Ru₃Ir₂Co₂ (R3̄m)
functional: BEEF-vdW
remark: doubtful: it includes the strain energy of another functional's geometry
formation energy per atom: 0.14 eV/atom

HfPdAgAl (P4̄3m)
functional: MACE-MPA-0 (machine-learned potential)
formation energy per atom: -0.48 eV/atom